{"formula": "tetragonal Pb2SnHfBa4O12", "sg": "#139", "xc": "DFT-PBEsol", "density [g/cm³]": 8.090, "mean distance to the nearest neighbour [Å]": 2.257, "lattice constant a [Å]": 5.949, "lattice constant c [Å]": 16.85, "mean distance from Hf to its 6 nearest neighbours [Å]": 2.082, "mean distance from Sn to its 6 nearest neighbours [Å]": 2.087}
{"formula": "rhombohedral ordered Y2Al0.5Ga0.5N3", "sg": "#146", "xc": "DFT-PBEsol", "density [g/cm³]": 4.938, "mean distance to the nearest neighbour [Å]": 2.045, "lattice constant a [Å]": 6.376, "lattice constant c [Å]": 15.37, "mean distance from Al to its 4 nearest neighbours [Å]": 2.001, "mean distance from Ga to its 4 nearest neighbours [Å]": 2.064}
{"formula": "LiScBiNbO6", "sg": "Pm", "xc": "DFT-PBEsol", "density [g/cm³]": 5.614, "mean distance to the nearest neighbour [Å]": 1.970, "lattice constant a [Å]": 4.217, "lattice constant b [Å]": 3.925, "lattice constant c [Å]": 8.040, "β of the conventional cell [°]": 91.51}
{"formula": "monoclinic SnHfGe4Si2O16", "sg": "#12", "xc": "DFT-PBEsol", "density [g/cm³]": 6.412, "mean distance to the nearest neighbour [Å]": 1.868, "lattice constant a [Å]": 8.877, "lattice constant b [Å]": 5.833, "lattice constant c [Å]": 10.01, "β of the conventional cell [°]": 115.9}
{"formula": "orthorhombic Ti3GeO8", "sg": "#71", "xc": "DFT-PBE", "density [g/cm³]": 4.551, "mean distance to the nearest neighbour [Å]": 1.938, "lattice constant a [Å]": 5.923, "lattice constant b [Å]": 6.508, "lattice constant c [Å]": 6.517, "mean distance from Ge to its 6 nearest neighbours [Å]": 1.931}
{"formula": "triclinic ordered GaAlSi0.25Ge0.75O5", "sg": "#1", "xc": "DFT-PBE", "density [g/cm³]": 4.088, "mean distance to the nearest neighbour [Å]": 1.787, "lattice constant a [Å]": 5.799, "lattice constant b [Å]": 8.097, "lattice constant c [Å]": 8.242, "mean distance from Ge to its 4 nearest neighbours [Å]": 1.771}
{"formula": "Mg5CdTe5Se", "sg": "P31m", "xc": "DFT-PBE", "density [g/cm³]": 3.935, "mean distance to the nearest neighbour [Å]": 2.733, "lattice constant a [Å]": 7.896, "lattice constant c [Å]": 7.432, "mean distance from Cd to its 4 nearest neighbours [Å]": 2.817, "mean distance from Mg to its 4 nearest neighbours [Å]": 2.787}
{"formula": "cubic CaCd3F8 (calcium cadmium fluoride)", "sg": "#221", "xc": "DFT-PBE", "density [g/cm³]": 5.311, "mean distance to the nearest neighbour [Å]": 2.376, "lattice constant a [Å]": 5.490, "mean distance from Ca to its 8 nearest neighbours [Å]": 2.376, "mean distance from Cd to its 8 nearest neighbours [Å]": 2.378}
{"formula": "InAlO3", "sg": "R-3c", "xc": "DFT-PBEsol", "density [g/cm³]": 6.331, "mean distance to the nearest neighbour [Å]": 1.943, "lattice constant a [Å]": 5.182, "lattice constant c [Å]": 12.84, "mean distance from In to its 3 nearest neighbours [Å]": 2.070}
{"formula": "monoclinic ordered Sn0.25Ge0.25Si0.5O2", "sg": "#5", "xc": "DFT-r2SCAN", "density [g/cm³]": 3.443, "mean distance to the nearest neighbour [Å]": 1.660, "lattice constant a [Å]": 7.115, "lattice constant b [Å]": 7.087, "lattice constant c [Å]": 7.184, "β of the conventional cell [°]": 90.11}
{"formula": "orthorhombic NbMoTa2S8 (niobium molybdenum tantalum sulfide)", "sg": "#47", "xc": "DFT-PBE", "density [g/cm³]": 5.580, "mean distance to the nearest neighbour [Å]": 2.419, "lattice constant a [Å]": 3.327, "lattice constant b [Å]": 8.488, "lattice constant c [Å]": 8.507, "mean distance from Ta to its 6 nearest neighbours [Å]": 2.443}
{"formula": "V2W2S7Se", "sg": "Pm", "xc": "PBE+D3(BJ)", "density [g/cm³]": 6.216, "mean distance to the nearest neighbour [Å]": 2.369, "lattice constant a [Å]": 5.488, "lattice constant b [Å]": 3.163, "lattice constant c [Å]": 11.90, "β of the conventional cell [°]": 90.28}
{"formula": "tetragonal Fe2NiGaN (iron nickel gallium nitride)", "sg": "#123", "xc": "DFT-PBE", "density [g/cm³]": 7.720, "mean distance to the nearest neighbour [Å]": 2.051, "mean distance from Fe to its 2 nearest neighbours [Å]": 1.890, "mean distance from Ni to its 2 nearest neighbours [Å]": 1.913}
{"formula": "rhombohedral TaAg2SbO6", "sg": "#148", "xc": "DFT-PBE", "density [g/cm³]": 8.271, "mean distance to the nearest neighbour [Å]": 2.089, "lattice constant a [Å]": 5.557, "mean distance from Ta to its 6 nearest neighbours [Å]": 2.009, "mean distance from Sb to its 6 nearest neighbours [Å]": 2.011}
{"formula": "In2GeSiO7", "sg": "Cm", "xc": "DFT-PBE", "density [g/cm³]": 5.168, "mean distance to the nearest neighbour [Å]": 1.775, "lattice constant a [Å]": 6.721, "lattice constant b [Å]": 8.863, "lattice constant c [Å]": 4.889, "β of the conventional cell [°]": 102.5}
{"formula": "orthorhombic InAsSb2Se2Te4", "sg": "#44", "xc": "DFT-PBEsol", "density [g/cm³]": 6.671, "mean distance to the nearest neighbour [Å]": 2.918, "lattice constant a [Å]": 4.100, "lattice constant b [Å]": 6.087, "lattice constant c [Å]": 21.97, "mean distance from In to its 6 nearest neighbours [Å]": 3.012}
{"formula": "NaLi3H4", "sg": "Pm-3m", "xc": "DFT-PBEsol", "density [g/cm³]": 1.036, "mean distance to the nearest neighbour [Å]": 2.124, "lattice constant a [Å]": 4.248, "mean distance from Li to its 6 nearest neighbours [Å]": 2.124, "mean distance from Na to its 6 nearest neighbours [Å]": 2.124}
{"formula": "tetragonal CdPbCs2Br2Cl4", "sg": "#123", "xc": "DFT-PBE", "density [g/cm³]": 4.138, "mean distance to the nearest neighbour [Å]": 2.969, "lattice constant a [Å]": 7.781, "lattice constant c [Å]": 5.880, "mean distance from Cl to its 2 nearest neighbours [Å]": 2.751, "mean distance from Br to its 2 nearest neighbours [Å]": 2.940}
{"formula": "rhombohedral ordered SnS1.5Te0.25Se0.25", "sg": "#160", "xc": "DFT-PBEsol", "density [g/cm³]": 4.886, "mean distance to the nearest neighbour [Å]": 2.616, "lattice constant a [Å]": 7.595, "lattice constant c [Å]": 17.83, "mean distance from Se to its 3 nearest neighbours [Å]": 2.710, "mean distance from Te to its 3 nearest neighbours [Å]": 2.881}
{"formula": "Al2Ni", "sg": "C2/c", "xc": "DFT-PBE", "density [g/cm³]": 4.631, "mean distance to the nearest neighbour [Å]": 2.585, "lattice constant a [Å]": 4.543, "lattice constant b [Å]": 7.881, "lattice constant c [Å]": 4.836, "β of the conventional cell [°]": 111.0}
{"formula": "rhombohedral ordered In0.5AlGa0.5O3", "sg": "#146", "xc": "DFT-PBEsol", "density [g/cm³]": 5.720, "mean distance to the nearest neighbour [Å]": 1.911, "lattice constant a [Å]": 5.022, "lattice constant c [Å]": 13.34, "mean distance from Ga to its 6 nearest neighbours [Å]": 2.015, "mean distance from Al to its 6 nearest neighbours [Å]": 1.935}
{"formula": "triclinic SnTiGeSiO8", "sg": "#1", "xc": "DFT-r2SCAN", "density [g/cm³]": 2.990, "mean distance to the nearest neighbour [Å]": 1.712, "lattice constant a [Å]": 5.382, "lattice constant b [Å]": 5.430, "lattice constant c [Å]": 7.514, "mean distance from Sn to its 4 nearest neighbours [Å]": 1.939}
{"formula": "triclinic ordered Zn2ZrSi0.5Ge0.5N4", "sg": "#1", "xc": "DFT-r2SCAN", "density [g/cm³]": 5.581, "mean distance to the nearest neighbour [Å]": 1.893, "lattice constant a [Å]": 5.247, "lattice constant b [Å]": 5.715, "lattice constant c [Å]": 6.516, "mean distance from Zr to its 4 nearest neighbours [Å]": 2.076}
{"formula": "rhombohedral ScGa3O6 (scandium gallium oxide)", "sg": "#146", "xc": "DFT-r2SCAN", "density [g/cm³]": 5.689, "mean distance to the nearest neighbour [Å]": 1.948, "lattice constant a [Å]": 5.085, "lattice constant c [Å]": 13.69, "mean distance from Ga to its 6 nearest neighbours [Å]": 2.013}